Simulation summary

At the Boltzmann equation in r²SCAN level, Cs2K4Pd3C6 in C2221, orthorhombic (temperature: 200) shows a mean lattice thermal conductivity at 200 K by the Boltzmann equation in r2SCAN of 2.63 W/(m K), a lattice thermal conductivity in its worst direction at 200 K by the Boltzmann equation in r2SCAN of 0.55 W/(m K), a ratio of the best direction's lattice thermal conductivity to the worst's at 200 K by the Boltzmann equation in r2SCAN of 6.83, a mean width of the phonons, as a share of their frequency, at 200 K by the Boltzmann equation in r2SCAN of 2.89 % and a share of the lattice thermal conductivity that is tunnelling between modes at 200 K by the Boltzmann equation in r2SCAN of 35.52 %.